Computed values

B20 AuBe(001), slab thickness = 7.0 Å | r²SCAN | density of states within about 0.2 eV of the Fermi level 0.288 states/eV per atom
hafnium tantalum nitride (HfTaN2) (P-6m2, hexagonal) | GGA-PBE | density of states within about 0.2 eV of the Fermi level 0.332 states/eV per atom | mean Fermi velocity 4.815 10⁵ m/s
Hf-Zr compound HfZr (P-6m2, hexagonal), (11-20) surface plane, slab thickness = 4.8 Å | GGA-PBE | density of states within about 0.2 eV of the Fermi level 1.291 states/eV per atom
Pd4Se (P-421c), (001) surface, 5.6 Å film | r²SCAN+rVV10 | density of states within about 0.2 eV of the Fermi level 0.788 states/eV per atom
Ni-Pt compound NiPt (P-6m2, hexagonal), (11-20) surface plane, slab thickness = 9.4 Å | GGA-PBEsol | density of states within about 0.2 eV of the Fermi level 1.611 states/eV per atom | spin polarisation near the Fermi level -59.47 % | largest spin moment on one atom 0.813 μB
Mo-Ti compound MoTi (Pm-3m, cubic), (110) surface plane, slab thickness = 11.1 Å | WC | density of states within about 0.2 eV of the Fermi level 1.352 states/eV per atom
BaHfSbBi(11-20) (R3m, rhombohedral), slab thickness = 6.6 Å | GGA-PBE | density of states within about 0.2 eV of the Fermi level 0.864 states/eV per atom
HfTaSe4 (P2/m), sheet, 2 layers | LDA | density of states within about 0.2 eV of the Fermi level 0.386 states/eV per atom